1. α-cristobalite SiO2(101) with 4.9 Q³ silanols/nm², surface O atom (bonded to Si, and to Sn of the adsorbate; 0.4 Å below the adsorbate-free surface's top heavy atom) beside the adsorbed product of the step O-Sn(NMe2)3* + H2O → O-Sn(NMe2)2(OH)* + HNMe2 (earlier: Sn(NMe2)4 binds at O-H and loses NMe2 as HNMe2), adsorbed at a surface density of 0.61 × 10¹⁴ per cm²: r2SCAN+rVV10 (remark: the product may have lower forms) oxygen–silicon bond length 1.59 angstrom, distance from surface O to the bonded Sn atom of the adsorbate 1.95 angstrom